Calculated properties

Formula, System, Method, Remark, Arithmetic mean of the Cl-Si ICOHP over added Cl atoms bonded to 1 Si [eV], Average covalent bond order ICOBI between Cl and Si for newly added Cl bonded to 1 Si
"initially bare Si(100), with buckled dimers (p(2×2)), after adsorbing 8.5 Cl per nm²", 1.18 nm² cell, r2SCAN+rVV10, "a rebuilt layer, which a real surface needn't reach; from a provisional projection", -7.22, 0.90